β-Si₃N₄(0001) surface terminated with 6.0 NH₂ and 6.0 NH per nm², those unreacted N-H bonds that were held in place (22 per cell) around the step N-MoCl4* + NH3 → N-MoCl3(NH2)* + HCl (earlier: MoCl5 binds at N-H and loses Cl as HCl; one surface proton had also moved), cell area 1.5 nm² by finite-field PBEsol (remark: not checked against measurements; the product may have lower forms; each bond is taken as a local mode) -> total infrared stretching intensity after the reaction step, polarised perpendicular to the surface 235 km/mol
hydroxylated (101) face of α-cristobalite SiO₂ with 4.9 OH nm⁻² present as single silanols, those unreacted O-H bonds that were held in place (6 per cell) around the step O-Hf(OMe)3* + H2O → O-Hf(OH)(OMe)2* + MeOH (earlier: Hf(OMe)4 monomer binds at O-H and loses OMe as MeOH), cell area 1.6 nm² by finite-field PBEsol (remark: not checked against measurements; each bond is taken as a local mode) -> total IR absorption intensity of these bonds' stretches in the step's initial state (E-field along the surface normal) 574 km/mol
otherwise H-terminated Si(110), those unreacted Si-H bonds that were held in place (9 per cell) around the step GeH3* → GeH* + H2(g) (at two bonded surface atoms (Ge-GeH3 and Ge-H)), cell area 1.3 nm² by finite-field PBEsol (remark: not checked against measurements; each bond is taken as a local mode) -> total IR absorption intensity of these bonds' stretches in the step's initial state (E-field along the surface normal) 54 km/mol